| Formula | System | Theory | Remark | Initial-state ΔBE(Ga 1s) vs. the Ga mean in the defect-free film [eV] | Initial-state Ga 1s core-level binding energy shift relative to the same atom in the defect-free structure [eV] |
|---|---|---|---|---|---|
| amorphous 4:2:3 indium-gallium-zinc oxide | Ga atom (bonded to 5 O; 3.78 Å from the defect) at an O vacancy holding one H (charge +1; as H on metal; the missing O was bonded to 3 In and 1 Zn; nearest metals In at 2.1 Å, In at 2.3 Å, Zn at 2.3 Å, In at 2.4 Å and Zn at 3.2 Å) | r²SCAN | not checked against measurements; a learned potential made the glass; without the cell's charged background, about 0.2 eV higher per unit of positive charge; with the core hole its sign may differ | -0.10 | 0.10 |